First-principles data

Calculations on monoclinic Be2Cu4SnGeS8 [C2] with PBEsol+U (remark: doubtful) yield an effective mass of electrons of 0.23 mₑ.
Calculations on cubic BFN [Fm-3m] with MGGAC (remark: not the ground state; doubtful) yield an effective mass of electrons of 0.77 mₑ.
With r2SCAN, we obtain for monoclinic SnGeSb4Te8 [C2/m] an effective mass of electrons of 0.10 mₑ.
Calculations on tetragonal Ga2SiTe [I-42d] with r2SCAN (remark: doubtful) yield an effective mass of electrons of 0.17 mₑ.
With HSE06, we obtain for tetragonal Li2RaSnSe4 [I-42m] an effective mass of electrons of 0.45 mₑ.
Calculations on monoclinic Na4LiSbO5 [Cm] with PBEsol yield an effective mass of electrons of 0.37 mₑ.
With vdW-DF-C09, we obtain for rhombohedral Ca4Tl4S4Br3Cl [R3m] an effective mass of electrons of 1.28 mₑ.
With r2SCAN, we obtain for tetragonal MoWO6 [P4mm] (remark: doubtful) an effective mass of electrons of 0.26 mₑ.
Calculations on orthorhombic HgZn4S3Se2 [Imm2] with HISS yield an effective mass of electrons of 0.17 mₑ.
Calculations on monoclinic V2CdCl6 [C2/m] with HSE06 (remark: not the ground state) yield an effective mass of electrons of 0.54 mₑ.
Calculations on orthorhombic MgOsO4 [Cmmm] with r2SCAN (remark: doubtful) yield an effective mass of electrons of 4.00 mₑ.
Calculations on Cs2RbMg12As9 [Cmmm] with PBEsol yield an effective mass of electrons of 0.34 mₑ.
Calculations on Ga2Al3As3Sb2 [I-4m2] with LDA yield an effective mass of electrons of 0.06 mₑ.
Calculations on Lu2Sc2Cu4O4Se3S [I4mm] with PBEsol (remark: doubtful) yield an effective mass of electrons of 0.26 mₑ.
With HSEsol, we obtain for triclinic MnAs2F12 [P-1] an effective mass of electrons of 0.77 mₑ.
Calculations on tetragonal NaHgPS4 [I-4] with LDA yield an effective mass of electrons of 0.39 mₑ.
Calculations on triclinic Y8Si3Ge5O28 [P1] with LDA yield an effective mass of electrons of 0.50 mₑ.
Calculations on monoclinic InAlTe3 [Cc] with PBEsol yield an effective mass of electrons of 0.25 mₑ.
With HSE12, we obtain for a two-dimensional crystal of monoclinic Hf3PtS8 [P2/m] (1 layer) an effective mass of electrons of 0.54 mₑ.
Calculations on a two-dimensional crystal of monoclinic Sn4SSe7 [Cm] (1 layer) with SCAN (remark: doubtful) yield an effective mass of electrons of 0.33 mₑ.
With rMS-RPBEl, we obtain for monoclinic Ga4Se3Te3 [Cm] an effective mass of electrons of 0.20 mₑ.
With r2SCAN, we obtain for Li2SrAsH [Cmcm] an effective mass of electrons of 0.79 mₑ.
With LDA, we obtain for CuCdHgAlS4 [I-4] an effective mass of electrons of 0.11 mₑ.
With HLE17, we obtain for rhombohedral CsHSe [R3m] an effective mass of electrons of 0.48 mₑ.